{"formula": "TaNbRuCu", "sg": "P2/m, No. 10", "xc": "HSE06", "computed electronic band gap [eV]": 0.00}
{"formula": "Al2AsPSe6Te2", "sg": "P1, No. 1", "xc": "PBEsol", "GH [GPa]": 11.76, "E_Hill [GPa]": 30.07, "Voigt-Reuss-Hill Poisson ratio ν_VRH": 0.278, "longitudinal sound velocity vl (polycrystalline) [km/s]": 2.903, "vt (polycrystal) [km/s]": 1.609}